formula	system	functional	remark	result
Si_db + H (site back-bonded to three Si) near the interface of a HfO2 film on a Si(001) substrate	0.6 Å into the Si from interface 1, the upper (001) face of Si against HfO2	r²SCAN	one site in one model; a lower structure may be missing; the same calculation in HSE06 missed its lab check	binding energy (positive if bound) relative to interstitial H 7.9 Å into the Si (Fermi level at the VBM of Si) 2.01 eV; binding energy (positive if bound) relative to interstitial H 7.9 Å into the Si (Fermi level at mid-gap of Si) 2.39 eV; binding energy (positive if bound) relative to interstitial H 7.9 Å into the Si (Fermi level at the CBM of Si) 2.26 eV
nitrogen substituting for silicon with added hydrogen close to the interface between Al2O3 and Si(001)	3.5 Å into the Si from interface 1, the upper (001) face of Si against Al2O3	r²SCAN	one site in one model; the passivant doesn't stay bonded at the defect; not checked against measurements	binding energy (positive if bound) relative to interstitial H 7.9 Å into the Si (Fermi level at mid-gap of Si) 2.18 eV; binding energy (positive if bound) relative to interstitial H 7.9 Å into the Si (Fermi level at the CBM of Si) 2.01 eV